Calculated properties

Sr2ScNbO6 (Fm-3m), on the lattice of Ba2ScNbO6
functional: HSE06
average nearest-neighbor distance ⟨d_NN⟩: 2.186 angstrom
average distance from the Sr site to its 12 nearest neighbors: 2.906 angstrom

ordered In1.5Al0.5S3 (Cm), +2.4% shear strain between [100] and [010]
functional: r2SCAN+D3(BJ)
remark: doubtful: the cells may differ in a second way, such as a distortion that only some of them made, so their differences needn't come from the stated change
average nearest-neighbor distance ⟨d_NN⟩: 2.425 angstrom
d_min(In–first shell): 2.482 angstrom
longest In bond length in the first coordination shell: 2.909 angstrom

Ag2ZnSiO4 (Pc), +1% uniaxial strain along [001], other dimensions held
functional: HSE06
average nearest-neighbor distance ⟨d_NN⟩: 1.860 angstrom
d_min(O–first shell): 1.635 angstrom
longest O bond length in the first coordination shell: 1.644 angstrom

MnS (Cmc21), on the lattice of MnSe
functional: PBEsol
average nearest-neighbor distance ⟨d_NN⟩: 2.442 angstrom
average distance from the S site to its 4 nearest neighbors: 2.466 angstrom

Y2S2BrI (Pmm2), on the lattice of Sc2S2BrI
functional: r2SCAN+D3(BJ)
average nearest-neighbor distance ⟨d_NN⟩: 2.673 angstrom
average distance from the Y site to its 6 nearest neighbors: 2.711 angstrom

ZrMoGe4 (Cmmm), on the lattice of WMoGe4
functional: r2SCAN
average nearest-neighbor distance ⟨d_NN⟩: 2.714 angstrom
average distance from the Zr site to its 10 nearest neighbors: 2.718 angstrom

LaZrTaO6 (P-31c), on the lattice of LaTiTaO6
functional: r2SCAN
average nearest-neighbor distance ⟨d_NN⟩: 2.023 angstrom
average distance from the Zr site to its 6 nearest neighbors: 2.054 angstrom

ZnTe (F-43m), +3% shear strain between [001] and [110]
functional: r2SCAN
average nearest-neighbor distance ⟨d_NN⟩: 2.634 angstrom
d_min(Zn–first shell): 2.634 angstrom
longest Zn bond length in the first coordination shell: 2.660 angstrom

wurtzite GaAs (P63mc), +4.5% shear strain between [0001] and [11-20]
functional: HSE06
average nearest-neighbor distance ⟨d_NN⟩: 2.447 angstrom
d_min(Ga–first shell): 2.447 angstrom
longest Ga bond length in the first coordination shell: 2.471 angstrom

ordered Cd0.5Zn0.5S (R3m), +3% shear strain between [0001] and [11-20]
functional: PBEsol
average nearest-neighbor distance ⟨d_NN⟩: 2.385 angstrom
d_min(S–first shell): 2.310 angstrom
longest S bond length in the first coordination shell: 2.510 angstrom

NbO (R-3m), on the lattice of VO
functional: r2SCAN
average nearest-neighbor distance ⟨d_NN⟩: 2.102 angstrom
average distance from the Nb site to its 6 nearest neighbors: 2.102 angstrom

W2N (Pnnm), on the lattice of Nb2N
functional: r2SCAN
average nearest-neighbor distance ⟨d_NN⟩: 2.033 angstrom
average distance from the W site to its 3 nearest neighbors: 2.181 angstrom

Hf2TaSe3Te3 (P3m1), -4.5% biaxial strain in the (0001) plane, other dimensions held
functional: r2SCAN+D3(BJ)
average nearest-neighbor distance ⟨d_NN⟩: 2.701 angstrom
d_min(Se–first shell): 2.590 angstrom
longest Se bond length in the first coordination shell: 2.632 angstrom

TiVGe2Si2 (F222), on the lattice of TiNbGe2Si2
functional: r2SCAN
average nearest-neighbor distance ⟨d_NN⟩: 2.584 angstrom
average distance from the V site to its 10 nearest neighbors: 2.746 angstrom

Ca2ZnO2ClBr (I4mm), on the lattice of Sr2ZnO2ClBr
functional: r2SCAN
average nearest-neighbor distance ⟨d_NN⟩: 2.385 angstrom
average distance from the Ca site to its 4 nearest neighbors: 2.529 angstrom

Cu2HgGeS2Se2 (Fmm2), on the lattice of Cu2HgSnS2Se2
functional: r2SCAN
average nearest-neighbor distance ⟨d_NN⟩: 2.392 angstrom
average distance from the Ge site to its 4 nearest neighbors: 2.370 angstrom

SnPbGe3Si3 (Pm), +2% biaxial strain in the (001) plane, other dimensions held
functional: r2SCAN
average nearest-neighbor distance ⟨d_NN⟩: 2.498 angstrom
d_min(Pb–first shell): 2.701 angstrom
longest Pb bond length in the first coordination shell: 2.855 angstrom

Rb2SnCd2Te4 (C2/m), on the lattice of Rb2SnZn2Te4
functional: r2SCAN
average nearest-neighbor distance ⟨d_NN⟩: 3.021 angstrom
average distance from the Cd site to its 4 nearest neighbors: 2.858 angstrom

AlGeS2 (R-3m), on the lattice of AlSnS2
functional: r2SCAN
average nearest-neighbor distance ⟨d_NN⟩: 2.488 angstrom
average distance from the Ge site to its 2 nearest neighbors: 2.706 angstrom

Ga7P4Sb3 (R3m), on the lattice of Ga7P4As3
functional: r2SCAN
average nearest-neighbor distance ⟨d_NN⟩: 2.338 angstrom
average distance from the Sb site to its 4 nearest neighbors: 2.494 angstrom

InS (R-3m), +1.5% shear strain between [11-20] and [0001]
functional: HSE06+D3
average nearest-neighbor distance ⟨d_NN⟩: 2.516 angstrom
d_min(S–first shell): 2.516 angstrom
longest S bond length in the first coordination shell: 2.517 angstrom

Sr2Bi2O7 (Imma), +1% biaxial strain in the (010) plane, other dimensions held
functional: HSE06
average nearest-neighbor distance ⟨d_NN⟩: 2.151 angstrom
d_min(Sr–first shell): 2.423 angstrom
longest Sr bond length in the first coordination shell: 2.956 angstrom

zincblende ZnSe, +4.5% uniaxial strain along [110], other dimensions held
functional: r2SCAN
average nearest-neighbor distance ⟨d_NN⟩: 2.474 angstrom
d_min(Zn–first shell): 2.474 angstrom
longest Zn bond length in the first coordination shell: 2.507 angstrom

Pd5CdAs (P4/mmm), on the lattice of Pd5InAs
functional: r2SCAN
average nearest-neighbor distance ⟨d_NN⟩: 2.591 angstrom
average distance from the Cd site to its 12 nearest neighbors: 2.850 angstrom